- second TS in the In-P bond-breaking reaction of the InP model cluster In(OH)2(H2O)-PH2 with OH⁻(aq), 1 further explicit water, etchant at 1 mol/L, hydrolysis; at this point: H transfer: ωB97M-V/SMD//B3LYP-D4 central In atomic charge (IAO) 1.56 e, IAO charge on the leaving P -0.47 e